According to RPBE//rev-vdW-DF2, Al(N(CH3)2)3 adsorbed on Al-terminated θ-CuAl2(001) precovered with 21.9 Cu per nm² (1.83 nm² cell) (remark: the same calculation in rev-vdW-DF2 missed its lab check on clean surfaces; the surface itself rearranges; the layer has a lower arrangement that the search missed; the layer is metastable) has an adsorption energy (negative if bound) of -0.97 eV and a change in adsorption energy from the clean surface (positive if weaker) of 0.10 eV. According to r2SCAN+rVV10//rev-vdW-DF2, adsorbed Al(C2H5)3 on RhAl(110) (mixed Al/Rh termination, CH2CHCH2 precoverage 3.0 nm⁻²) (1.01 nm² cell) (remark: the same calculation in rev-vdW-DF2 missed its lab check on clean surfaces; it may split as it lands) has an adsorption energy (negative if bound) of -1.20 eV and a change in adsorption energy from the clean surface (positive if weaker) of 0.78 eV. At the optB88-vdW//rev-vdW-DF2 level, H2 adsorbed on Si-terminated MnP-type RhSi(011) (axes b < a < c) precovered with 12.6 Si per nm² (1.58 nm² cell) (remark: the same calculation in rev-vdW-DF2 missed its lab check on clean surfaces; the search may have missed a lower arrangement of the layer) shows an adsorption energy (negative if bound) of -0.09 eV and a change in adsorption energy from the clean surface (positive if weaker) of -0.02 eV. At the r2SCAN+rVV10//rev-vdW-DF2 level, adsorbed Ir(CH2CHCH2)3 on Ir(111) with preadsorbed O at 5.0 atoms/nm² (1.61 nm² cell) (remark: the same calculation in rev-vdW-DF2 missed its lab check on clean surfaces) shows an adsorption energy (negative if bound) of -1.78 eV and a change in adsorption energy from the clean surface (positive if weaker) of -0.07 eV. At the RPBE-D3//r2SCAN+rVV10 level, hexafluoroacetylacetone (enol) adsorbed on Si(100)-(2×1), with one F on each dimer atom (coverage 0.85 per nm², intact) (remark: not checked against measurements; at best metastable, as a reacted form is lower in r2SCAN+rVV10) shows an adsorption energy (negative if bound) of -0.22 eV. At the ωB97M-V//r2SCAN+rVV10 level, EtSH adsorbed on GaAs(100)-(2×2), ending in As dimers with one H each (coverage 0.78 per nm², intact) (remark: not checked against measurements) shows an adsorption energy (negative if bound) of -0.52 eV. At the HSE06-D3//r2SCAN+rVV10 level, acetylacetone (enol) adsorbed on α-quartz SiO2(10-10) with 7.6 vicinal silanols per nm² (coverage 0.76 per nm², intact) (remark: the same calculation in r2SCAN+rVV10 missed its lab check) shows an adsorption energy (negative if bound) of -0.77 eV. According to optB88-vdW//rev-vdW-DF2, CO adsorbed on Al-terminated γ-TiAl(110) precovered with 17.5 Al per nm² (1.37 nm² cell) (remark: the same calculation in rev-vdW-DF2 missed its lab check on clean surfaces) has an adsorption energy (negative if bound) of -0.82 eV and a change in adsorption energy from the clean surface (positive if weaker) of 0.76 eV. According to HSE06-D3//r2SCAN+rVV10, Cl2 adsorbed on bare In0.5Ga0.5As(110) (coverage 0.69 per nm², intact) (remark: the same calculation in r2SCAN+rVV10 missed its lab check; the alloy is an ordered stand-in; at best metastable, as a reacted form is lower in r2SCAN+rVV10) has an adsorption energy (negative if bound) of -0.54 eV. At the r2SCAN+rVV10//rev-vdW-DF2 level, AlH(CH3)2 on η2-CuAl(001) with mixed Al/Cu termination (cell axes ordered b < c < a) (remark: the same calculation in rev-vdW-DF2 missed its lab check) shows an adsorption energy (negative if bound) of -2.03 eV and a formation energy (against Al(s), CH4(g) and H2(g)) of -0.08 eV. At the optB88-vdW//rev-vdW-DF2 level, the TiF4 adsorbate on the Al termination of Al3Ti(110) with an existing CH3CH(CH2)CH3 adlayer (3.6 CH3CH(CH2)CH3 nm⁻²) (1.4 nm² cell) (remark: the same calculation in rev-vdW-DF2 missed its lab check on clean surfaces) shows an adsorption energy (negative if bound) of -1.64 eV and a change in adsorption energy from the clean surface (positive if weaker) of 0.84 eV. According to r2SCAN+rVV10//rev-vdW-DF2, the MoO2Br2 adsorbate on the Si termination of Mo3Si(110) with an existing CH3 adlayer (7.4 CH3 nm⁻²) (1.35 nm² cell) (remark: the same calculation in rev-vdW-DF2 missed its lab check on clean surfaces; the surface itself rearranges; the layer rearranges into a higher form than its reference, and a lower one may exist; the layer has a lower arrangement that the search missed) has an adsorption energy (negative if bound) of -0.82 eV.